First-principles data

* H at the Σ11 (113)[1-10] symmetric tilt grain boundary in fcc Ag, one solute atom per 0.70 nm²: r2SCAN (remark: this method missed its lab check) lowest segregation energy, referenced to an interstitial site in bulk Ag (negative values favour segregation) -0.08 eV